crystal & system & functional & remark & A_iso(¹¹⁵In) [MHz] & ¹¹⁵In HFCC (smallest-magnitude principal component) [MHz] & ¹¹⁵In hyperfine interaction along the principal axis of second-strongest coupling [MHz] & largest-magnitude principal value of the ¹¹⁵In hyperfine tensor [MHz] \\
\hline
InGaZnO₄ (amorphous, low density, 5.53 g/cm³) & In atom (neighbours O at 2.09, 2.14, 2.17, 2.19, 2.22 and 2.50 Å; nearest metal Zn at 2.96 Å; 4.31 Å from the defect) at an O vacancy holding one H (charge 0; as H on metal; the missing O was bonded to 3 In and 1 Ga; nearest metals Ga at 1.9 Å, In at 2.3 Å, In at 2.5 Å, In at 2.8 Å and In at 2.9 Å) & LAK on r2SCAN geometries & not checked against measurements; a learned potential made the glass; the isotropic part lacks core polarization; this form is never the stable one in HSE06 & 31.3 & 29.1 & 29.2 & 35.5 \\